First-principles data

Sr2VO4 (space group P21/c); r2SCAN+U; maximum integrated spin magnetization within an atomic sphere 0.69 μ_B; energy by which the best altermagnetic configuration is favored over the best non-altermagnetic one -1.0 meV per magnetic atom
NiThI (space group C2/m, #12); HSE06 hybrid DFT; calculated electronic band gap E_g with SOC included 0.00 eV
Ag2GeSiS4 (space group Pmn21, #31); r2SCAN meta-GGA; occupation n_4d per Ag atom 9.8; occupied Ag 4d band centre relative to the VBM -3.01 eV; occupation n_4s per Ge atom 1.8; occupied Ge 4s band centre relative to the VBM -6.61 eV; occupation n_4p per Ge atom 1.9; occupation n_3p per Si atom 2.2
BiSF (space group P63/mmc, #194); HSE06 hybrid DFT; calculated band gap 1.9 eV
Ca2PtAg (space group Fm-3m, #225); r2SCAN meta-GGA; unscreened Drude plasma energy 5.35 eV; lowest bulk plasmon energy 9.99 eV; LSPR quality factor −ε′/ε″ (λ = 633 nm) 0.92; α_s (opaque sample) 37 %; visible light transmittance of a 10 nm film 44 %; mean interband ε″ (800–2500 nm) 18
SrPtAl (space group P213, #198); r2SCAN meta-GGA; density of states at the Fermi level 0.41 per eV per atom
C26H20N2O2S4 (space group P-1, #2); r2SCAN+rVV10; mean Bader charge on carbon atoms 0.11 e; mean Bader charge on hydrogen atoms 0.05 e; mean Bader charge on oxygen atoms -1.20 e; mean Bader charge on nitrogen atoms -1.29 e; mean Bader charge on sulfur atoms 0.27 e
CrO(SeO4) (space group P-1, #2); r2SCAN shifted to the HSE06 gap; refractive index at 589 nm for light polarized along c 0.30; refractive index at 589 nm nearly normal to the ac plane 2.15; 589 nm refractive index along an indicatrix axis inclined at 20° to a 2.16
SrLa2Bi9 (space group P4/mmm); r2SCAN+rVV10; imaginary dielectric function ε_2 (interband only) at 3 eV 12; imaginary dielectric function ε_2 (interband only) at 5 eV 5.6
Sc4TaFe19P12 (space group Pm, #6); r2SCAN meta-GGA; volume 12 Å³/atom
Ba6RhAu2S (space group R3, #146); r2SCAN meta-GGA; second-order elastic constant C11 36.4 GPa; second-order elastic constant C12 20.1 GPa; second-order elastic constant C13 19.7 GPa; second-order elastic constant C33 36.7 GPa; second-order elastic constant C44 10.5 GPa; second-order elastic constant C14 -0.8 GPa
K4Br3Cl (space group Pm-3m, #221); HSE06 hybrid DFT; calculated minimum direct band gap 5.85 eV; calculated electronic band gap E_g with SOC included 5.69 eV; calculated minimum direct band gap with spin-orbit coupling 5.69 eV
Hf2ZrIn (space group I4/mmm, #139); r2SCAN meta-GGA; absorption cross section per unit volume of a small sphere in water from 400 to 700 nm 15 μm²/μm³; absorption cross section per unit volume of a small sphere in water from 700 to 1350 nm 5.3 μm²/μm³
Rb5CoO2Se (space group P4/mmm, #123); r2SCAN+rVV10; calculated minimum direct band gap 0.65 eV
Rb3Ca2MgCl9 (space group P-3m1); r2SCAN+rVV10; m_h* (ab plane) 2.1 m_e; hole effective mass along the c axis 2.2 m_e
Sm2Bi2Ti3O12 (space group I4/mmm, #139); r2SCAN meta-GGA; volume 12 Å³/atom
TlRa2LaCu2O7 (space group Pmm2); r2SCAN meta-GGA; hole effective mass along the c axis 0.38 m_e; hole mass along the a-axis 0.39 m_e
PbMoBr6 (space group C2/m, #12); r2SCAN+U+rVV10; abs(m_spin) on Mo (SOC) 2.19 μ_B
Li2PbCdO4 (space group I-42m); HSE06 hybrid DFT; calculated minimum direct band gap 2.09 eV; calculated electronic band gap E_g with SOC included 2.05 eV; calculated minimum direct band gap with spin-orbit coupling 2.10 eV
Fe2P5O15 (space group Pc); r2SCAN+U; spacing between the uppermost valence band and the next one of like spin 0.00 eV; energy separation between the spin-up and spin-down valence-band maxima 1.71 eV
TiTa2Nb5 (space group I4/mmm); r2SCAN meta-GGA; calculated electronic band gap E_g with SOC included 0.00 eV
CaBi2S4 (space group Cmcm); r2SCAN shifted to the HSE06 gap with spin–orbit coupling; refractive index for 589 nm light polarised parallel to the a-axis 4.35; refractive index along the b axis at 589 nm 4.40; refractive index at 589 nm for light polarized along c 4.04
NaAg2IrCl8 (space group P2/m, #10); r2SCAN+rVV10; ΔE_f -0.9 eV/atom
CaN (space group C2/m, #12); r2SCAN meta-GGA; average atomic basin volume of calcium from Bader analysis 15.0 Å^3; average atomic basin volume of nitrogen from Bader analysis 20.1 Å^3